Calculated properties

With r2SCAN, we obtain for the (011) surface of Pt4Ni3 in Immm, orthorhombic a vacuum work function of 5.1 eV.
With r2SCAN, we obtain for the (31-1) surface of Hf2Ti2C3 in C2/m a vacuum work function of 3.6 eV.
With r2SCAN, we obtain for the (0001) surface of Co3Th in R-3m, rhombohedral a vacuum work function of 2.8 eV.
With r2SCAN, we obtain for the (100) surface of rock-salt GdN a vacuum work function of 2.8 eV.